Crystal & Symmetry & Case & Method & Remark & Largest shift of a host atom [Å] \\
\hline
HfSnSe4 & P-3m1, No. 164 & neutral interstitial hydrogen atom, supercell of 24 atoms & PBE+D3(BJ) & - & 0.357 \\
ZnPS3 & C2/m, No. 12 & neutral phosphorus self-interstitial, supercell of 30 atoms & PBE+D3(BJ) & - & 1.608 \\
PbFCl-type BaHCl & - & neutral hydrogen self-interstitial, supercell of 24 atoms & PBEsol & - & 0.234 \\
Na4RuPtSb4 & P-1 & neutral Sb vacancy, 30-atom cell & PBE & - & 0.599 \\
MoSeTe & P-3m1 & neutral O interstitial, 24-atom cell & rev-vdW-DF2 & - & 0.378 \\
Ti2CN & R-3m, No. 166 & neutral interstitial oxygen atom, supercell of 28 atoms & LDA & - & 0.224 \\
ZrTi3O8 & C222 & neutral H interstitial, 36-atom cell & PBE & - & 0.281 \\
WTi7N8 & P-3m1, No. 164 & neutral interstitial oxygen atom, supercell of 32 atoms & r2SCAN & - & 0.796 \\
RuCuAl4 & P4/mmm, No. 123 & neutral interstitial carbon atom, supercell of 24 atoms & PBEsol & - & 0.194 \\
niningerite (MgS) & - & neutral magnesium self-interstitial, supercell of 54 atoms & r2SCAN & - & 0.432 \\
NbMoSe4 & P-3m1, No. 164 & neutral interstitial hydrogen atom, supercell of 36 atoms & PBE+D3(BJ) & doubtful: the cell's symmetry or starting geometry may have kept it from a lower structure & 0.085 \\
HfZr3O8 & Amm2, No. 38 & neutral zirconium self-interstitial, supercell of 24 atoms & PBEsol & - & 0.198 \\
Nb2WMoSe8 & Pmm2, No. 25 & neutral niobium vacancy (site 2 of 2), supercell of 24 atoms & r2SCAN+D3(BJ) & doubtful: the cells may differ in a second way, such as a distortion that only some of them made, so their differences needn't come from the stated change & 0.073 \\
WO3 & P4/nmm & neutral Cu interstitial, 32-atom cell & r2SCAN & - & 0.067 \\
hexagonal Y2O3 & P-3m1, No. 164 & neutral interstitial hydrogen atom, supercell of 30 atoms & PBEsol & - & 1.034 \\
Si3CGe2 & Cm & neutral Si vacancy (next to 1 C), 30-atom cell & PBEsol & - & 0.468 \\
ScIn3Al2N6 & Cm, No. 8 & neutral nitrogen self-interstitial, supercell of 36 atoms & PBEsol & - & 0.501 \\
InAl4P3As2 & Cm, No. 8 & neutral aluminum self-interstitial, supercell of 30 atoms & r2SCAN & - & 0.580 \\
Mg4P2Se & P4/mmm, No. 123 & neutral selenium self-interstitial, supercell of 28 atoms & PBE & - & 0.094 \\
α-AgGaO2 & - & neutral oxygen self-interstitial, supercell of 28 atoms & PBEsol & - & 0.305 \\
TiNbAlC & P-3m1, No. 164 & neutral aluminum self-interstitial, supercell of 32 atoms & LDA & - & 0.867 \\
anatase TiO2 & I41/amd, No. 141 & neutral oxygen self-interstitial, supercell of 30 atoms & PBEsol & - & 0.697 \\
BaCaGa4P4 & P-3m1, No. 164 & neutral interstitial fluorine atom, supercell of 30 atoms & PBE & - & 0.230 \\
Si6C5Ge & Pmm2 & neutral Ge interstitial, 48-atom cell & r2SCAN & - & 0.865 \\